{"formula": "CHCl3 (chloroform)", "sg": "P63", "case": "at 8 GPa", "xc": "TASK", "CBM effective mass [m0]": 1.20}
{"formula": "InNaAsH", "sg": "P63mc", "xc": "r²SCAN", "CBM effective mass [m0]": 0.10}
{"formula": "ZnMgPb2Se4", "sg": "Pm", "xc": "HSE", "CBM effective mass [m0]": 0.53}
{"formula": "Mn2GeI6", "sg": "C2/m", "xc": "r²SCAN", "CBM effective mass [m0]": 1.22}
{"formula": "Sn3PtS3Se5", "sg": "P3m1", "xc": "r2SCAN+rVV10", "CBM effective mass [m0]": 0.49}
{"formula": "GeBi2Te4", "sg": "R-3m", "case": "-2.4% uniaxial strain along [11-20]", "xc": "LDA", "remark": "doubtful", "CBM effective mass [m0]": 0.08}
{"formula": "TiHfCa3O7", "sg": "I4mm", "case": "at 4 GPa", "xc": "GGA-PBEsol", "CBM effective mass [m0]": 0.63}
{"formula": "Pb2CaO5", "sg": "C2/c", "xc": "GGA-PBEsol", "CBM effective mass [m0]": 0.21}